Computed values

HfSiO4 (I41/amd), F on O's site, net spin 1 μB at charge 0 and 0 μB at charge -1
functional: DFT (r2SCAN)
remark: one charge is never the lowest (negative U); such energies were too low in their lab check
vertical photoluminescence energy for electron capture at charge 0: 0.23 eV
vertical optical transition energy for electron ionization at q = -1: 3.79 eV
vertical photoluminescence energy for hole capture at charge -1: 2.20 eV
Franck-Condon photoionization energy for hole release from charge 0: 5.76 eV

HZO (Pc, monoclinic), hydrogen interstitial complexed with a carbon-for-oxygen substitution (Hᵢ–C_O), O position, neighbour shell 2 Hf + 2 Zr averaging 2.19 Å, spin moment 1 μB at q = -2, 0 μB at q = -3, metastable at q = -2
functional: hybrid DFT (HSE06)
remark: one charge is never the lowest (negative U); such energies were too low in their lab check
vertical photoluminescence energy for electron capture at charge -2: 1.69 eV
vertical optical transition energy for electron ionization at q = -3: 3.63 eV

gallium nitride, lithium-for-gallium substitution complexed with a boron-for-gallium substitution (LiGa–BGa), spin magnetic moments of 1 and 0 μB in charge states -1 and -2, respectively
functional: DD-r2SCAN
remark: such values missed their lab check
vertical photoluminescence energy for electron capture at charge -1: 1.12 eV
vertical optical transition energy for electron ionization at q = -2: 2.79 eV
vertical photoluminescence energy for hole capture at charge -2: 0.90 eV
Franck-Condon photoionization energy for hole release from charge -1: 2.57 eV

monoclinic ZrO2 (P21/c), Se on O's site, on the O site with 3 Zr neighbours at a mean 2.09 Å, net spin 0 μB at charge +8 and 1 μB at charge +7
functional: HISS
remark: it has rearranged away from the named sites; one charge is never the lowest (negative U); an unsure charge correction; such values missed their lab check
vertical photoluminescence energy for electron capture at charge +8: 2.01 eV

cubic yttrium oxide (Ia-3, cubic), antimony-for-yttrium substitution (SbY), Y site with 6 O ligands, mean bond length 2.28 Å, net spin moment 0 μB when the charge is +2 and 1 μB when it is +1
functional: DD-r2SCAN
remark: one charge is never the lowest (negative U); the host also self-traps holes; such values missed their lab check
vertical photoluminescence energy for hole capture at charge +1: 2.52 eV
Franck-Condon photoionization energy for hole release from charge +2: 5.87 eV

C (Fd-3m), Sn on C's site next to interstitial H, net spin 0 μB at charge +1 and 1 μB at charge 0
functional: hybrid DFT (HSE06)
remark: the pair isn't bound at some charges; such energies were too low in their lab check
vertical photoluminescence energy for electron capture at charge +1: 1.79 eV
vertical optical transition energy for electron ionization at q = 0: 4.16 eV
vertical photoluminescence energy for hole capture at charge 0: 1.14 eV
Franck-Condon photoionization energy for hole release from charge +1: 3.50 eV

3C-SiC (F-43m), Mg on Si's site, net spin 1 μB at charge -1 and 0 μB at charge -2
functional: HISS
remark: such values missed their lab check
vertical photoluminescence energy for electron capture at charge -1: 0.67 eV
vertical optical transition energy for electron ionization at q = -2: 1.68 eV
vertical photoluminescence energy for hole capture at charge -2: 1.07 eV
Franck-Condon photoionization energy for hole release from charge -1: 2.08 eV

alpha-quartz SiO2 (P3221), As on Si's site next to C on O's site, net spin 0 μB at charge +1 and 1 μB at charge 0
functional: DFT (r2SCAN)
remark: it has rearranged away from the named sites; the same atoms are lower as another defect; such energies were too low in their lab check
vertical photoluminescence energy for electron capture at charge +1: 3.12 eV
vertical optical transition energy for electron ionization at q = 0: 5.83 eV
vertical photoluminescence energy for hole capture at charge 0: 0.78 eV
Franck-Condon photoionization energy for hole release from charge +1: 3.49 eV

alpha-alumina (R-3c, rhombohedral), silicon-for-aluminum substitution (SiAl), overall spin moment 1 μB when the defect charge is 0, 0 μB when it is -1, metastable arrangement when it is 0
functional: hybrid DFT (HSE06)
remark: it has rearranged away from the named sites; one charge is never the lowest (negative U); such energies were too low in their lab check
vertical photoluminescence energy for electron capture at charge 0: 0.41 eV
vertical optical transition energy for electron ionization at q = -1: 4.36 eV
vertical photoluminescence energy for hole capture at charge -1: 3.75 eV
Franck-Condon photoionization energy for hole release from charge 0: 7.71 eV

cubic boron arsenide (F-43m, cubic), manganese-for-boron substitution (MnB), spin magnetic moments of 4 and 5 μB in charge states 0 and -1, respectively
functional: DD-r2SCAN
remark: such values missed their lab check
vertical photoluminescence energy for electron capture at charge 0: 1.23 eV
vertical optical transition energy for electron ionization at q = -1: 1.42 eV
vertical photoluminescence energy for hole capture at charge -1: 0.47 eV
Franck-Condon photoionization energy for hole release from charge 0: 0.65 eV

anatase TiO2 (I41/amd), N on O's site, net spin 0 μB at charge +1 and 1 μB at charge 0, in a metastable form at charge +1
functional: DD-r2SCAN
remark: one charge is never the lowest (negative U); a lower electronic state was found; such values missed their lab check
vertical photoluminescence energy for electron capture at charge +1: 2.34 eV

monoclinic HfO2 (P21/c), Al on Hf's site next to a vacancy of O, on the O site with 4 Hf neighbours at a mean 2.20 Å, net spin 1 μB at charge 0 and 0 μB at charge -1, in a metastable form at charge 0
functional: DD-r2SCAN
remark: the host also self-traps holes; such values missed their lab check
vertical photoluminescence energy for hole capture at charge -1: 3.64 eV
Franck-Condon photoionization energy for hole release from charge 0: 5.68 eV

wurtzite ZnO (P63mc), Ga on Zn's site next to a vacancy of Zn, net spin 2 μB at charge +1 and 1 μB at charge 0
functional: hybrid DFT (HSE06)
remark: such energies were too low in their lab check
vertical photoluminescence energy for electron capture at charge +1: 1.35 eV
Franck-Condon photoionization energy for hole release from charge +1: 1.19 eV

silicon, nickel interstitial complexed with arsenic on a lattice site (Niᵢ–As_Si), spin magnetic moments of 0 and 1 μB in charge states +1 and 0, respectively
functional: DD-r2SCAN
remark: the pair isn't bound at some charges; depends on the cell's size; such values missed their lab check
vertical photoluminescence energy for electron capture at charge +1: 0.09 eV
vertical optical transition energy for electron ionization at q = 0: 0.12 eV
vertical photoluminescence energy for hole capture at charge 0: 1.03 eV
Franck-Condon photoionization energy for hole release from charge +1: 1.06 eV

β-silicon nitride (P6₃/m, hexagonal), oxygen interstitial complexed with an oxygen interstitial (Oᵢ–Oᵢ), overall spin moment 0 μB when the defect charge is 0, 1 μB when it is -1, metastable arrangement when it is 0
functional: DFT (r2SCAN)
remark: such energies were too low in their lab check
vertical photoluminescence energy for electron capture at charge 0: 2.86 eV
Franck-Condon photoionization energy for hole release from charge 0: 2.13 eV

tetragonal zirconium silicate (I4₁/amd, tetragonal), lanthanum-for-zirconium substitution (LaZr), spin magnetic moments of 1 and 0 μB in charge states 0 and -1, respectively
functional: HISS
remark: such values missed their lab check
vertical photoluminescence energy for electron capture at charge 0: 4.68 eV
Franck-Condon photoionization energy for hole release from charge 0: 2.73 eV

monoclinic gallium oxide, hydrogen interstitial complexed with a nitrogen-for-oxygen substitution (Hᵢ–N_O), O sublattice position coordinated by 3 Ga atoms, mean separation 1.87 Å, total spin magnetization 1 μB (charge state +1), 0 μB (charge state 0), metastable state of the 0 defect
functional: HISS
remark: one charge is never the lowest (negative U); the host also self-traps holes; such values missed their lab check
vertical photoluminescence energy for hole capture at charge 0: 2.16 eV
Franck-Condon photoionization energy for hole release from charge +1: 4.55 eV

ceria (CeO2) (Fm-3m), Sc on Ce's site, net spin 1 μB at charge 0 and 0 μB at charge -1
functional: DFT (r2SCAN)
remark: such energies were too low in their lab check
vertical photoluminescence energy for electron capture at charge 0: 0.92 eV
Franck-Condon photoionization energy for hole release from charge 0: 1.31 eV

diamond-cubic Ge (Fd-3m), vacancy of Ge next to a vacancy of Ge, net spin 2 μB at charge -2 and 1 μB at charge -3
functional: HISS
remark: the spin is unsure; a lower electronic state was found; such values missed their lab check
vertical photoluminescence energy for electron capture at charge -2: 0.22 eV
vertical optical transition energy for electron ionization at q = -3: 0.45 eV
vertical photoluminescence energy for hole capture at charge -3: 0.62 eV
Franck-Condon photoionization energy for hole release from charge -2: 0.84 eV

InGaZnO4 (P2/m), Si on Ga's site next to a vacancy of Ga, with its cations ordered, net spin 1 μB at charge -1 and 0 μB at charge -2, in a metastable form at charge -1
functional: DD-r2SCAN
remark: one charge is never the lowest (negative U); such values missed their lab check
vertical photoluminescence energy for electron capture at charge -1: 0.74 eV
vertical optical transition energy for electron ionization at q = -2: 3.08 eV
vertical photoluminescence energy for hole capture at charge -2: 1.00 eV
Franck-Condon photoionization energy for hole release from charge -1: 3.34 eV

bixbyite In2O3 (Ia-3), Na on In's site, on the In site with 6 O neighbours at a mean 2.19 Å, net spin 1 μB at charge +1 and 0 μB at charge 0
functional: HISS
remark: the same atoms are lower as another defect; such values missed their lab check
vertical photoluminescence energy for electron capture at charge +1: 1.21 eV
vertical optical transition energy for electron ionization at q = 0: 3.42 eV

gallium arsenide, gallium monovacancy complexed with a carbon-for-arsenic substitution (VGa–CAs), overall spin moment 1 μB when the defect charge is -1, 2 μB when it is -2, metastable arrangement when it is -1
functional: hybrid DFT (HSE06)
remark: may be a broken-symmetry spin state; the pair isn't bound at some charges; such energies were too low in their lab check
vertical photoluminescence energy for electron capture at charge -1: 0.80 eV
Franck-Condon photoionization energy for hole release from charge -1: 0.55 eV

h-boron nitride (P6₃/mmc, hexagonal), boron monovacancy (VB), overall spin moment 1 μB when the defect charge is -2, 0 μB when it is -3, metastable arrangement when it is -2
functional: DFT (r2SCAN)
remark: an unsure charge correction; such energies were too low in their lab check
vertical photoluminescence energy for electron capture at charge -2: 0.42 eV
vertical optical transition energy for electron ionization at q = -3: 2.14 eV
vertical photoluminescence energy for hole capture at charge -3: 2.64 eV
Franck-Condon photoionization energy for hole release from charge -2: 4.36 eV

cadmium telluride, lead-for-cadmium substitution (PbCd), spin magnetic moments of 0 and 1 μB in charge states +2 and +1, respectively
functional: HISS
remark: such values missed their lab check
vertical photoluminescence energy for electron capture at charge +2: 1.31 eV
Franck-Condon photoionization energy for hole release from charge +2: 0.54 eV

zinc-blende ZnS (F-43m, cubic), zinc monovacancy (VZn), spin magnetic moments of 1 and 0 μB in charge states -1 and -2, respectively
functional: hybrid DFT (HSE06)
remark: one charge is never the lowest (negative U); such energies were too low in their lab check
vertical photoluminescence energy for electron capture at charge -1: 2.10 eV
vertical optical transition energy for electron ionization at q = -2: 2.77 eV
vertical photoluminescence energy for hole capture at charge -2: 0.61 eV
Franck-Condon photoionization energy for hole release from charge -1: 1.27 eV

antiferrodistortive strontium titanate, ruthenium-for-titanium substitution (RuTi), spin magnetic moments of 2 and 1 μB in charge states 0 and -1, respectively
functional: HISS
remark: depends on the cell's size; may include a distortion of the host itself; such values missed their lab check
vertical photoluminescence energy for electron capture at charge 0: 0.37 eV
vertical optical transition energy for electron ionization at q = -1: 2.27 eV
vertical photoluminescence energy for hole capture at charge -1: 1.78 eV
Franck-Condon photoionization energy for hole release from charge 0: 3.68 eV

tungstenite (tungsten disulfide) (P6₃/mmc, hexagonal), titanium-for-tungsten substitution (TiW), spin magnetic moments of 0 and 1 μB in charge states 0 and -1, respectively
functional: DFT (r2SCAN)
remark: such energies were too low in their lab check
vertical photoluminescence energy for electron capture at charge 0: 1.00 eV
vertical optical transition energy for electron ionization at q = -1: 1.01 eV
vertical photoluminescence energy for hole capture at charge -1: 0.08 eV
Franck-Condon photoionization energy for hole release from charge 0: 0.09 eV